First-principles data

When the reaction O-H* + Ti(OiPr)4 → O-Ti(OiPr)3* + iPrOH (first ligand exchange) on hydroxylated monoclinic ZrO2(-111) surface bearing 4.5 bridging OH per nm² (simulation cell of area 1.33 nm²) is calculated with HSE06-D3(BJ)//r2SCAN+rVV10 (remark: not checked against measurements; includes a rearrangement of the surface), the adsorption energy before reaction (negative if bound) is -3.69 eV. When the etch step (*Ge)SiH2F + HCl(g) → *GeH + SiH2ClF(g) (HCl breaking the last Si-Ge back bond) on (111) surface of germanium with every outermost atom terminated by a single hydrogen atom (in-plane cell area of 1.25 nm²) is calculated with RPBE//r2SCAN+rVV10 (remark: not checked against measurements), the adsorption energy before reaction (negative if bound) is 0.04 eV, the reaction energy (from the separated reactants to the separated products) is -0.78 eV, the reaction energy (from the separated reactants to the adsorbed products, before desorption) is -0.69 eV and the desorption energy of the gaseous product is -0.09 eV. We ran RPBE//r2SCAN+rVV10 on the reaction Si-H* + Zr(NEtMe)4 → Si-NEtMe* + ZrH(NEtMe)3 (ligand's swap with surface hydrogen) on H:Si(100)-2×1 with both atoms of every dimer singly terminated (simulation cell of area 1.18 nm²) (remark: not checked against measurements) and found that its adsorption energy before reaction (negative if bound) is 0.65 eV, its reaction energy (from the separated reactants to the separated products) is 0.80 eV, its reaction energy (from the separated reactants to the adsorbed products, before desorption) is 1.94 eV and its desorption energy of the gaseous product is -1.15 eV. When the reaction O-SiH2(NEt2)* + NH2 → O-SiH2(NEtCHMe)* + NH3 (hydrogen abstraction by a radical; following O-H* + SiH2(NEt2)2 → O-SiH2(NEt2)* + HNEt2; the grafted Si is bonded to one O of the surface) on α-cristobalite SiO2(101) with 4.9 single silanols per nm² (1.63 nm² cell) is calculated with HSE06-D3(BJ)//r2SCAN+rVV10 with a ωB97M-V cluster correction (remark: not checked against measurements), the adsorption energy before reaction (negative if bound) is -0.39 eV. When the reaction Ga(CH3)3(g) + H* → Ga(CH3)2* + CH4(g) (exchange with a surface group; the molecule's C atom bonds to the surface group's H atom, and the rest of the molecule stays on the surface) at a surface N adatom on InN(0001) 2×2 (N adatoms, H-covered) (surface supercell of 1.30 nm²) is calculated with r2SCAN+rVV10 (remark: not checked against measurements), the adsorption energy before reaction (negative if bound) is -0.85 eV, the reaction energy (from the separated reactants to the separated products) is -0.91 eV, the reaction energy (from the separated reactants to the adsorbed products, before desorption) is -1.17 eV and the desorption energy of the gaseous product is 0.26 eV. When the reaction CCl4(g) → CCl3* + Cl* (dissociative adsorption; CCl3 goes to the As atom and Cl to the Ga atom) at two bonded surface atoms (bare Ga and bare As) on bare GaAs(110) surface (surface supercell of 1.35 nm²) is calculated with HSE06-D3(BJ)//r2SCAN+rVV10 (remark: not checked against measurements), the adsorption energy before reaction (negative if bound) is -0.57 eV and the reaction energy (from the separated reactants to the product) is -2.30 eV. When the ligand transfer Cl* + Hhfac → hfac* + HCl, which hands hfac to the added Co atom (originally bonded to 4 Cl) on CoCl2(10-14) surface with one added formula unit of CoCl2 (cell area 1.49 nm²) is calculated with rev-vdW-DF2//r2SCAN+rVV10 (remark: not checked against measurements), the adsorption energy before reaction (negative if bound) is -0.87 eV, the reaction energy (from the separated reactants to the separated products) is -0.46 eV, the reaction energy (from the separated reactants to the adsorbed products, before desorption) is -0.66 eV and the desorption energy of the gaseous product is 0.20 eV. When the reaction H(g) + Cl* → HCl(g) (abstraction by a radical) at a surface Si atom on otherwise H-covered 4H-SiC(0001) (a neighbouring Si bears H, 0.98 nm² cell) is calculated with r2SCAN+rVV10 (remark: not checked against measurements), the adsorption energy before reaction (negative if bound) is -0.02 eV, the reaction energy (from the separated reactants to the separated products) is 0.26 eV, the reaction energy (from the separated reactants to the adsorbed products, before desorption) is 0.13 eV and the desorption energy of the gaseous product is 0.13 eV. We ran HSE06-D3(BJ)//r2SCAN+rVV10 on the reaction O-H* + GeF4 → O-GeF3* + HF (first ligand exchange) on hydroxylated monoclinic HfO2(-111), with 2.3 terminal OH and 2.3 bridging OH per nm² (1.31 nm² cell) (remark: not checked against measurements; other bonds change too) and found that its adsorption energy before reaction (negative if bound) is -2.85 eV. When the etch step (*N)2(*NH)Si(NH2) + HBr(g) → (*N)2(*NH)SiBr + NH3(g) (HBr replacing NH2) on β-phase Si3N4(0001) with mixed surface termination, 6.0 NH2 plus 6.0 NH per nm² (cell area 1.50 nm²) is calculated with HSE06-D3(BJ)//r2SCAN+rVV10 (remark: not checked against measurements; a proton is already shared or passed in the adsorbed state), the adsorption energy before reaction (negative if bound) is -1.26 eV. When the reaction AlCl3 → AlCl2* + Cl* (dissociative adsorption) on bare Cu(111) (0.88 nm² cell) is calculated with RPBE//r2SCAN+rVV10 (remark: not checked against measurements), the adsorption energy before reaction (negative if bound) is -0.18 eV and the reaction energy (from the separated reactants to the product) is 0.00 eV. We ran ωB97M-V//r2SCAN+rVV10 on the ligand transfer F* + Ga(NMe2)3 → NMe2* + GaF(NMe2)2, which hands NMe2 to a top Al atom (originally bonded to 4 F and 2 O) on amorphous AlOF (cell area 1.39 nm²) (remark: not checked against measurements; one site of one small amorphous model; the starting site has a lower form) and found that its adsorption energy before reaction (negative if bound) is -3.53 eV, its reaction energy (from the separated reactants to the separated products) is -0.04 eV, its reaction energy (from the separated reactants to the adsorbed products, before desorption) is -2.15 eV and its desorption energy of the gaseous product is 2.11 eV. When the etch step HF(g) → F (on 3 Ta) + H (on 3 Ta) (HF breaking its H-F bond) on clean tantalum-terminated θ-TaN(0001) surface (cell area 0.89 nm²) is calculated with rev-vdW-DF2//r2SCAN+rVV10 (remark: not checked against measurements; its electronic state is in doubt; the surface is metastable, as it has a lower form), the adsorption energy before reaction (negative if bound) is -0.36 eV and the reaction energy (from the separated reactants to the product) is -3.26 eV. When the reaction O-InCl2* + H2O → O-InCl(OH)* + HCl (co-reactant's ligand exchange; following O-H* + InCl3 → O-InCl2* + HCl; the grafted In is bonded to one O and one OH of the surface) on hydroxylated (111) surface of bixbyite-type In2O3, bearing 3.4 bridging OH groups per square nanometre (surface supercell of 1.78 nm²) is calculated with r2SCAN+rVV10 (remark: not checked against measurements), the adsorption energy before reaction (negative if bound) is -1.17 eV, the reaction energy (from the separated reactants to the separated products) is 0.88 eV, the reaction energy (from the separated reactants to the adsorbed products, before desorption) is 0.57 eV and the desorption energy of the gaseous product is 0.31 eV. When the ligand transfer F* + HCOOH → HCOO* + HF, which hands HCOO to a top In atom (originally bonded to 6 F) on InF3 surface with (01-12) orientation (cell area 1.17 nm²) is calculated with rev-vdW-DF2//r2SCAN+rVV10 (remark: not checked against measurements), the adsorption energy before reaction (negative if bound) is -1.07 eV, the reaction energy (from the separated reactants to the adsorbed products, before desorption) is -0.29 eV and the reaction energy (from the separated reactants to the separated products, in the surface's lowest form found) is -0.59 eV. When the etch step (*O)SiF3 + HCl(g) → *OH + SiClF3(g) (HCl breaking the last Si-O back bond; once the site has reacted with 2 HF; the site also has a dative bond to *NH2) on amorphous Si2N2O with 1.7 NH2, 3.4 OH and 3.4 NH per nm² (at the Si that starts bonded to F at 1.64, F at 1.64, F at 1.67, N at 1.75 and O at 1.77 Å, whose 1.77 Å bond breaks, 1.18 nm² cell) is calculated with rev-vdW-DF2//r2SCAN+rVV10 (remark: not checked against measurements; a proton is already shared or passed in the adsorbed state; one patch of a glass that a learned potential made; one site of one small amorphous model; other bonds change too; the reference surface relaxed to a lower form; the surface is metastable, as it has a lower form), the adsorption energy before reaction (negative if bound) is -0.61 eV. We ran rev-vdW-DF2//r2SCAN+rVV10 on the reaction AsH3(g) → AsH2* + H* (dissociative adsorption; AsH2 goes to the Ge atom and H to the P atom) at the two atoms of one dimer (bare Ge and bare P) on clean Ge(001)-(2×1) surface (surface supercell of 2.56 nm²) (remark: not checked against measurements; the adsorbed state is at another site) and found that its adsorption energy before reaction (negative if bound) is -0.67 eV. We ran RPBE//r2SCAN+rVV10 on the ligand transfer F* + Zn(C2H5)2 → C2H5* + ZnF(C2H5), which hands C2H5 to a top Li atom (originally bonded to 5 F) on LiF surface with (100) orientation (cell area 1.18 nm²) (remark: not checked against measurements) and found that its adsorption energy before reaction (negative if bound) is 0.41 eV and its reaction energy (from the separated reactants to the separated products) is 2.66 eV. When the etch step Cl2(g) → Cl (held as an anion, near the surface but with no covalent bond to it) + Cl (on a further Ge and a further Si), with the surface's Ge-Si parted (the first reaction of Cl2 near the Si-Ge back bond of (*Ge)2(*GeCl)SiCl) on Si0.5Ge0.5(100)-(2×1), with one Cl on each dimer atom (near the site: one Ge that starts bonded to Si at 2.38, Ge at 2.44, Ge at 2.44 and Ge at 2.45 Å, 1.22 nm² cell) is calculated with RPBE//r2SCAN+rVV10 (remark: not checked against measurements; one random arrangement of the alloy), the adsorption energy before reaction (negative if bound) is 0.10 eV and the reaction energy (from the separated reactants to the product) is 0.70 eV. When the ligand transfer F* + AlCl3 → Cl* + AlFCl2, which hands Cl to a top Hf atom (originally bonded to 6 F) on HfF4 surface with (100) orientation (cell area 1.52 nm²) is calculated with r2SCAN+rVV10 (remark: not checked against measurements), the adsorption energy before reaction (negative if bound) is -1.80 eV, the reaction energy (from the separated reactants to the separated products) is 0.00 eV, the reaction energy (from the separated reactants to the adsorbed products, before desorption) is -2.04 eV and the desorption energy of the gaseous product is 2.04 eV. We ran RPBE//r2SCAN+rVV10 on the ligand transfer F* + Sn(acac)2 → acac* + SnF(acac), which hands acac to a top Sr atom (originally bonded to 7 F) on SrF2(111) (1.29 nm² cell) (remark: not checked against measurements) and found that its adsorption energy before reaction (negative if bound) is 0.55 eV and its reaction energy (from the separated reactants to the separated products) is 0.63 eV. We ran rev-vdW-DF2//r2SCAN+rVV10 on the reaction H2O(g) + Cl* → OH* + HCl(g) (exchange with a surface group; the molecule's H atom bonds to the surface group's Cl atom, and the rest of the molecule stays on the surface) at a surface Ga atom on GaN (10-10) surface, otherwise clean (next to an H-covered N atom, in-plane cell area 1.32 nm²) (remark: not checked against measurements) and found that its adsorption energy before reaction (negative if bound) is -1.56 eV and its reaction energy (from the separated reactants to the separated products) is 0.95 eV. When the etch step SOCl2(g) → 2 Cl (each on 1 W) + SO (on 1 O) (SOCl2 breaking its S-Cl bond) on clean (001) facet of m-WO3 (cell area 1.08 nm²) is calculated with r2SCAN+rVV10 (remark: not checked against measurements), the adsorption energy before reaction (negative if bound) is -0.67 eV and the reaction energy (from the separated reactants to the product) is -0.70 eV. We ran r2SCAN+rVV10 on the reaction O-H* + FeCp2 → O-Fe(C5H5)* + CpH (first ligand exchange) on hydroxylated α-Al2O3(0001), with 15.3 bridging OH per nm² (1.37 nm² cell) (remark: not checked against measurements) and found that its adsorption energy before reaction (negative if bound) is -0.77 eV, its reaction energy (from the separated reactants to the separated products) is 1.69 eV, its reaction energy (from the separated reactants to the separated products, at the best site found) is 1.32 eV, its reaction energy (from the separated reactants to the adsorbed products, before desorption) is 1.35 eV and its desorption energy of the gaseous product is 0.34 eV.